## MnRuBr6 (C2/m), -0.8% isotropic strain within the (010) plane
PBEsol+DMFT results
largest lasting moment of a d shell in the paramagnet: 4.798 μB
largest instantaneous moment of a d shell: 4.818 μB

## Zr2FeGaC (P4/mmm)
PBEsol+DMFT results
remark: not the ground state
largest lasting moment of a d shell in the paramagnet: 1.335 μB
largest instantaneous moment of a d shell: 2.105 μB
mass enhancement of the quasiparticles: 2.390

## InMnVF6 (P312), -3.6% uniaxial strain parallel to [11-20]
PBEsol+DMFT results
largest lasting moment of a d shell in the paramagnet: 4.911 μB
largest instantaneous moment of a d shell: 4.920 μB

## BaNbP2 (R-3m)
PBEsol+DMFT results
largest lasting moment of a d shell in the paramagnet: 0.223 μB
largest instantaneous moment of a d shell: 1.728 μB
mass enhancement of the quasiparticles: 1.134

## Ta8Co (I4/mmm), ε_biax = -3% in the (001) plane, all other strains zero
PBEsol+DMFT results
largest lasting moment of a d shell in the paramagnet: 0.191 μB
largest instantaneous moment of a d shell: 1.482 μB
mass enhancement of the quasiparticles: 1.061

## Ti4MnPd3 (P4/mmm)
PBEsol+DMFT results
largest lasting moment of a d shell in the paramagnet: 0.405 μB
largest instantaneous moment of a d shell: 1.823 μB
mass enhancement of the quasiparticles: 1.295

## FeO2I (C2/m)
PBEsol+DMFT results
largest lasting moment of a d shell in the paramagnet: 4.790 μB
largest instantaneous moment of a d shell: 4.810 μB

## FeOCl (P2/c), at the lattice parameters of FeOBr
PBEsol+DMFT results
largest lasting moment of a d shell in the paramagnet: 4.737 μB
largest instantaneous moment of a d shell: 4.761 μB

## CuCo2Sn2 (Pmma), +0.8% isotropic strain within the (100) plane
PBEsol+DMFT results
largest lasting moment of a d shell in the paramagnet: 0.279 μB
largest instantaneous moment of a d shell: 1.382 μB
mass enhancement of the quasiparticles: 1.482

## Cr9Ir (C2/m)
PBEsol+DMFT results
largest lasting moment of a d shell in the paramagnet: 0.325 μB
largest instantaneous moment of a d shell: 1.983 μB
mass enhancement of the quasiparticles: 1.290

## Hf4TiS5Se5 (P3m1), +2% isotropic strain within the (0001) plane
PBEsol+DMFT results
largest lasting moment of a d shell in the paramagnet: 0.000 μB
largest instantaneous moment of a d shell: 1.421 μB

## Sc3VHf3N8 (R-3m)
PBEsol+DMFT results
largest lasting moment of a d shell in the paramagnet: 0.534 μB
largest instantaneous moment of a d shell: 1.673 μB
mass enhancement of the quasiparticles: 1.390